DFT results

r2SCAN ΔSCF on r2SCAN+rVV10 geometries gives an O atom (bonded to Ru, and to O and Hf of the surface) of intact adsorbed RuO4 on clean monoclinic HfO2(001) slab (adsorbed at an areal density of 0.95/nm²) (remark: not checked against measurements; the surface is metastable, as it has a lower form; a bond of the surface opens; less sure, as electrons probably drifted into a level that the hole pulls down) an O 1s binding energy shift relative to O bonded to Ru in gas-phase RuO4 of -0.20 eV and an O 1s core-level shift minus its initial-state part, relative to O bonded to Ru in gas-phase RuO4 of -1.46 eV.
HSE06 ΔSCF on r2SCAN geometries predicts that F on O's site next to interstitial H in wurtzite BeO [P63mc] (charge -2, atom: O with 3 Be at 1.57 to 1.58 Å, 3.7 Å from the defect) (remark: such values missed their lab check) has a ΔE_B(O 1s) relative to the perfect crystal of -2.12 eV.
LAK ΔSCF on r2SCAN geometries gives an O atom (of a hydroxyl; neighbours Ga at 1.91 Å (which has 4 O), Zn at 1.96 Å (3 O), Zn at 2.18 Å (5 O); H at 1.008 Å; 1.01 Å from the defect) at an O vacancy holding two H (charge +2; as one H on metal and a hydroxyl; the missing O was bonded to 1 Ga and 3 Zn; nearest metals Zn at 1.7 Å, Zn at 2.0 Å, Zn at 2.9 Å, Ga at 3.0 Å and Zn at 3.1 Å) in a-GaZnO (Ga:Zn = 1:2) (remark: a learned potential made the glass; includes a lasting rearrangement of the glass; without the cell's charged background, about 0.2 eV higher per unit of positive charge) an O 1s binding energy relative to the average for oxygen in the defect-free film of 1.46 eV.
r2SCAN ΔSCF on HSE06 geometries gives an O atom (bonded to 2 Si at 1.62 to 1.68 Å with an angle of 129°; 2.1 Å from the defect's centre; 5.3 Å into the amorphous Si4O5N2 from the other interface) at a Si dangling bond (backed by two N and one O) with added Cl (charge 0; 4.2 Å into the amorphous Si4O5N2 from the interface) in a stack of Si4O5N2 on (001)-oriented Si (remark: atoms' shifts narrowly missed their lab check; one small model of the interface) an O 1s CLS vs. mean BE inside defect-free a-Si4O5N2 of 0.50 eV.
HSE06 ΔSCF on r2SCAN geometries predicts that an O atom (of a hydroxyl; neighbours Zn at 2.04 Å (which has 4 O), Zn at 2.08 Å (4 O), Zn at 2.15 Å (4 O); H at 0.983 Å; 0.98 Å from the defect) at interstitial H (charge +1; as a hydroxyl; nearest metals Zn at 2.4 Å, Zn at 2.5 Å, Zn at 2.5 Å, Ga at 3.0 Å and Zn at 3.0 Å) in a-GaZnO (Ga:Zn = 1:1) (remark: a learned potential made the glass; without the cell's charged background, about 0.2 eV higher per unit of positive charge) has an O 1s binding energy relative to the average for oxygen in the defect-free film of 1.53 eV.
r2SCAN ΔSCF predicts that an O atom (neighbours In at 2.05 Å (which has 5 O), In at 2.06 Å (5 O), In at 2.13 Å (6 O)) in amorphous In-Zn oxide (In:Zn = 5:1) (defect-free, quenched sample 3) (remark: not checked against measurements; a learned potential made the glass) has an O 1s binding energy relative to the average for oxygen in the defect-free film of -0.32 eV.
PBEsol ΔSCF on r2SCAN+rVV10 geometries predicts that a surface O atom (bonded to 3 La, and to Zr of the adsorbate; 0.1 Å below the adsorbate-free surface's top heavy atom) beside the adsorbed product of the step O-H* + O-Zr(C5H5)(NMe2)2* → (O)2Zr(C5H5)(NMe2)* + HNMe2 (earlier: ZrCp(NMe2)3 binds at O-H and loses NMe2 as HNMe2) on hydroxylated hexagonal La2O3(0001) with a surface OH concentration of 10.0 × 10¹⁴ cm⁻² (adsorbed at an areal density of 0.83/nm²) (remark: its lab check passed, but had no case like this; one of several forms of this termination; the surface is metastable, as it has a lower form; the substrate's O line converged slowly; the product may have lower forms; a little less sure, as it converged slowly) has a ΔBE(O 1s) vs. the substrate peak of 0.48 eV.
HSE06 ΔSCF on r2SCAN geometries gives the S-Li pair (S_O–Li_Ga) in β-gallium oxide [#12] (charge +2, on the Ga site with 6 O at 1.94 to 2.07 Å and the O site with 4 Ga at 1.87 to 2.07 Å, atom: O with 1 S at 1.60 Å and 1 Ga at 1.92 Å, 1.6 Å from the defect) (remark: such values missed their lab check) an O 1s core-level shift relative to the same site in the perfect crystal of 2.60 eV and an O 1s core-level shift with respect to the site-averaged pristine bulk value of 2.37 eV.